Calculated properties

The ligand transfer F* + Al(CH3)2(OCH3) → OCH3* + AlF(CH3)2, which hands OCH3 to a top Si atom (originally bonded to 3 O and 1 F) on α-cristobalite SiO2(101) with 4.9 F atoms per nm² (surface area of 1.63 nm² per cell) was studied in ωB97M-V//r2SCAN+rVV10 (remark: r2SCAN+rVV10 missed its lab check on barriers; no saddle was found), where its reaction barrier with respect to the adsorbed reactant equals 0.90 eV and its overall energy barrier, desorption included (largest energy rise from any state to any later state) equals 0.90 eV. Intact adsorbed Hf(NMe2)4 on clean m-HfO2(001) (0.95 nm⁻² coverage) was studied in r2SCAN on r2SCAN+rVV10 geometries (remark: the surface is metastable, as it has a lower form; partly dissociated, with a bond stretched by over 18%; includes a rearrangement of the slab), where its change in vacuum level on adsorption (after minus before) equals -0.67 eV.